Calculated properties

Mg2Cd3Se2Te3 (space group I-4m2) was studied in DFT (PBEsol), where its θD^el equals 174.6 K.
Within DFT (PBEsol), quaternary Heusler TiFeCoSn is found to have a θD^el of 413.9 K.
Within DFT (PBEsol), PdAuAg (space group C2) is found to have a θD^el of 242.1 K.
Within DFT (PBEsol), TiSi2C3 (space group Imm2) is found to have a θD^el of 731.6 K.
MgMnF4 (space group C2/c) was studied in DFT (PBEsol), where its θD^el equals 457.2 K.
Within MACE-MPA-0 (machine-learned potential), Ca4AsP7 (space group Cm) is found to have a θD^el of 361.0 K.
Cs4CuBr3 (space group Cmmm) was studied in PET-MAD-S 1.6 (machine-learned potential), where its θD^el equals 109.3 K.
Within DFT (PBEsol), Rh2Cu5 (space group C2/c) is found to have a θD^el of 348.0 K.